{"compound": "gaseous RuOI", "system": "name: iodooxoruthenium", "method": "ωB97M-V without VV10//ωB97X-D3(BJ)", "remark": "not checked against measurements; a ground state's spin is unsure", "average static electronic dipole polarizability [Å³]": 11.8}
{"compound": "gaseous La(NH2)", "system": "name: amidolanthanum", "method": "ωB97M-V without VV10//ωB97X-D3(BJ)", "remark": "not checked against measurements", "average static electronic dipole polarizability [Å³]": 28.9}
{"compound": "gaseous TiCp2Cl", "system": "name: chlorobis(cyclopentadienyl)titanium", "method": "ωB97M-V without VV10//ωB97X-D3(BJ)", "remark": "not checked against measurements", "average static electronic dipole polarizability [Å³]": 21.8}
{"compound": "gaseous SiH3(tBu)", "system": "name: (tert-butyl)silane", "method": "ωB97M-V without VV10//ωB97X-D3(BJ)", "remark": "not checked against measurements", "average static electronic dipole polarizability [Å³]": 11.9}
{"compound": "gaseous BCl2(NMe2)", "system": "name: dichloro(dimethylamino)borane", "method": "ωB97M-V without VV10//ωB97X-D3(BJ)", "remark": "not checked against measurements", "average static electronic dipole polarizability [Å³]": 11.4}
{"compound": "gaseous Ni(CO)3(NH3)", "system": "name: amminetricarbonylnickel", "method": "ωB97M-V without VV10//ωB97X-D3(BJ)", "remark": "not checked against measurements", "average static electronic dipole polarizability [Å³]": 12.8}
{"compound": "gaseous InH(OiPr)", "system": "name: hydrido(isopropoxo)indium", "method": "ωB97M-V without VV10//ωB97X-D3(BJ)", "remark": "not checked against measurements", "average static electronic dipole polarizability [Å³]": 13.1}
{"compound": "gaseous SnFI2", "system": "name: fluorodiiodotin", "method": "ωB97M-V without VV10//ωB97X-D3(BJ)", "remark": "not checked against measurements", "average static electronic dipole polarizability [Å³]": 17.4}
{"compound": "gaseous ScCl3(NHMe2)", "system": "name: trichloro(dimethylamine)scandium", "method": "ωB97M-V without VV10//ωB97X-D3(BJ)", "remark": "not checked against measurements", "average static electronic dipole polarizability [Å³]": 16.3}
{"compound": "gaseous Ge(SH)3", "system": "name: tris(sulfanyl)germanium", "method": "ωB97M-V without VV10//ωB97X-D3(BJ)", "remark": "not checked against measurements", "average static electronic dipole polarizability [Å³]": 15.4}
{"compound": "gaseous Ge(vinyl)", "system": "name: vinylgermanium", "method": "ωB97M-V without VV10//ωB97X-D3(BJ)", "remark": "not checked against measurements", "average static electronic dipole polarizability [Å³]": 10.4}
{"compound": "gaseous BMe2(OAc)", "system": "name: (acetato)dimethylborane", "method": "ωB97M-V without VV10//ωB97X-D3(BJ)", "remark": "not checked against measurements", "average static electronic dipole polarizability [Å³]": 10.4}